First-principles data

Within r2SCAN meta-GGA, CoCuSn2Y2 in P21/m is found to have a volume that the moments add of 2.53 % and a magnetic deformation of 0.93 %.